DFT results

NaTl(BF4)2 (space group P-3) by r2SCAN+SOC => valence spin splitting 0.00 meV, valence spin splitting coefficient α 0.00 eV Å, conduction spin splitting 0.00 meV, conduction spin splitting coefficient α 0.00 eV Å